Computed values

Compound, Space group, Method, Remark, Result
hexagonal AsAuLa, P63/mmc, SevenNet-l3i5 (machine-learned potential), doubtful: it relaxed to a cell whose proportions differ from the given one's by over 8%, second-order elastic constant C44 22.04 GPa; Poisson's ratio ν_H in the Hill approximation 0.335; longitudinal sound speed in the polycrystalline material 3.330 km/s; S-wave velocity of the polycrystalline material 1.657 km/s; elastic Debye temperature θ_D 192.0 K
LaPt2Ga, P63/mmc, PET-OMAD-S (machine-learned potential), -, second-order elastic constant C44 19.30 GPa; Poisson's ratio ν_H in the Hill approximation 0.383; longitudinal sound speed in the polycrystalline material 3.362 km/s; S-wave velocity of the polycrystalline material 1.464 km/s; elastic Debye temperature θ_D 179.9 K
tetragonal Fe4Ge, I4/m, SevenNet-l3i5 (machine-learned potential), doubtful: it relaxed to a cell whose proportions differ from the given one's by over 8%, second-order elastic constant C44 92.75 GPa; Poisson's ratio ν_H in the Hill approximation 0.360; longitudinal sound speed in the polycrystalline material 4.810 km/s; S-wave velocity of the polycrystalline material 2.247 km/s; elastic Debye temperature θ_D 328.0 K
rhombohedral C7Ta6Ti, R-3m, MACE-MPA-0 (machine-learned potential), -, second-order elastic constant C44 239.0 GPa; Poisson's ratio ν_H in the Hill approximation 0.252
trigonal Cl6KRb2Rh, P-3m1, PET-OMat-S+D3(BJ) (machine-learned potential), -, second-order elastic constant C44 4.07 GPa; Poisson's ratio ν_H in the Hill approximation 0.235; longitudinal sound speed in the polycrystalline material 2.635 km/s; S-wave velocity of the polycrystalline material 1.551 km/s; elastic Debye temperature θ_D 161.3 K